## YHf$_3$N$_4$ (P6$_3$/mmc), isolated Ir solute atom
r2SCAN results
dissolution energy of iridium at saturation: 3.23 eV
relaxation volume of the Ir solute: -2.4 Å³